* OH-terminated amorphous SiO2 (4.1 OH nm⁻²), Cl atom (in a molecule with no bond to the surface; bonded to Si; accepting an H bond from O; one of 3 alike) of intact adsorbed Si(nPr)Cl3, at a coverage of 0.69/nm²: PBEsol ΔSCF on r²SCAN+rVV10 geometries (remark: not checked against measurements; one small patch, and a learned potential made the glass; the surface is metastable, as it has a lower form) core-level Cl 2p3/2 binding-energy shift (relative to Cl bonded to Si in gaseous Si(nPr)Cl3) -0.28 eV